DFT results

## NiPdPt (Cmcm, no. 63)
DFT (r2SCAN) results
calculated density: 14.4 g/cm³

## Sn$_{3}$SrZn$_{4}$ (P4/mmm, no. 123)
DFT (r2SCAN) results
calculated density: 6.24 g/cm³

## AsNpTe (P2$_{1}$/m, no. 11)
r2SCAN+rVV10 results
calculated density: 9.34 g/cm³

## CuO$_{12}$Ru$_{3}$Sr$_{4}$ (Im$\bar{3}$m, no. 229)
DFT (r2SCAN) results
calculated density: 6.21 g/cm³

## BaCu2GeS4 (I222)
DFT (r2SCAN) results
calculated density: 4.20 g/cm³
observed: BaCu2GeS4 (trigonal): density = 4.32 g/cm³ (directly measured, not X-ray)

## BiCuSbSr (P4/nmm, no. 129)
r2SCAN+rVV10 results
calculated density: 7.43 g/cm³

## C$_{8}$H$_{6}$O$_{5}$Zn (C2/c, no. 15)
r2SCAN+rVV10 results
calculated density: 2.07 g/cm³

## Ru₂UZn₂₀ (Fd3̄m)
DFT (r2SCAN) results
calculated density: 8.27 g/cm³